* Ni2Au2In (space group C2/c), Sn substituting for In, 1 in 6: r2SCAN+SOC (remark: doubtful: it includes the strain energy of another functional's geometry) substitutional energy 0.13 eV
* Mo1 S2 Se2 Ta1 (space group P3m1, trigonal), antimony at the selenium position (Sb_{Se}) (site 1 of 4), substituted fraction x = 1/12: vdW-DF-cx (remark: doubtful: it includes the strain energy of another functional's geometry) substitutional energy 2.00 eV
* rhombohedral LaCuO3, hafnium at the lanthanum position (Hf_{La}), substituted fraction x = 1/8: DFT (PBEsol) substitutional energy 0.12 eV
* keithconnite (Pd20Te7), sulfur at the tellurium position (S_{Te}) (12-fold site), substituted fraction x = 1/14: r2SCAN meta-GGA (remark: doubtful: it includes the strain energy of another functional's geometry) substitutional energy 1.06 eV
* Al1 As3 In5 N3 (space group Cm, monoclinic), selenium at the arsenic position (Se_{As}) (site 2 of 3), substituted fraction x = 1/9: HSE06 hybrid DFT substitutional energy -0.53 eV
* P2 Pd1 Si3 (space group P1, triclinic), germanium at the silicon position (Ge_{Si}) (site 6 of 6), substituted fraction x = 1/18: HSE06 hybrid DFT (remark: doubtful: it includes the strain energy of another functional's geometry) substitutional energy 0.36 eV
* intermetallic TaIr (space group I4_1/amd, tetragonal), niobium at the tantalum position (Nb_{Ta}), substituted fraction x = 1/18: DFT (PBEsol) substitutional energy 0.13 eV
* zirconium tin selenide ZrSnSe4 (space group Pmn2_1, orthorhombic), tantalum at the zirconium position (Ta_{Zr}), substituted fraction x = 1/4: HSE06+D3(BJ) substitutional energy 1.67 eV
* double perovskite Ba2ScSbO6, germanium at the antimony position (Ge_{Sb}), substituted fraction x = 1/4: WC (remark: doubtful: it includes the strain energy of another functional's geometry) substitutional energy 0.89 eV
* As5 S1 Y6 (space group C2/m, monoclinic), gadolinium at the yttrium position (Gd_{Y}) (site 2 of 2), substituted fraction x = 1/18: DFT (PBEsol) substitutional energy 0.04 eV
* wolframite-type magnesium wolframate (space group P2/c, monoclinic), silver at the magnesium position (Ag_{Mg}), substituted fraction x = 1/4: r2SCAN meta-GGA substitutional energy 6.90 eV
* intermetallic Ti2AlSn (space group P4/mmm, tetragonal), hafnium at the titanium position (Hf_{Ti}), substituted fraction x = 1/16: DFT (PBEsol) substitutional energy 0.15 eV